When MgPtGa3 in No. 107 is calculated with MACE-MPA-0 (machine-learned potential), the volume per atom is 18.2 Å³ per atom.

We ran rMS-RPBEl on a two-dimensional crystal of MgSn7O8 in No. 38 (1-layer) (remark: doubtful) and found that its conduction band minimum below the vacuum level is 2.05 eV.

When Ti4Ta4W3 in No. 12 is calculated with GGA-PBEsol, the volume per atom is 16.6 Å³ per atom.

We ran GGA-PBEsol on a (010)-oriented V11Cr surface in No. 65 (12.5 Å thick film) and found that its mean density of states in a window of roughly ±0.2 eV centred on E_F is 1.567 states/eV per atom.

We ran PET-OMat-S (machine-learned potential) on a substitutional silver impurity at the magnesium site (AgMg) in BaMgGa in No. 129 (substitution level 1/8) and found that its energy of substitution is 0.11 eV.

When the (101) surface of CaNi4Sn2 in I4/mcm (5.4 Å film) is calculated with HSEsol, the calculated E_gap is 0.00 eV.

When the (110) surface of Ti3MoGa2 in P4/mmm (9.0 Å film) is calculated with GGA-PBEsol, the mean density of states in a window of roughly ±0.2 eV centred on E_F is 0.995 states/eV per atom.

When a substitutional aluminum impurity at the silicon site (AlSi) in Ca5AuSi2 in No. 69 (substitution level 1/8) is calculated with r²SCAN, the mean density of states in a window of roughly ±0.4 eV centred on E_F is 0.571 states/eV per atom.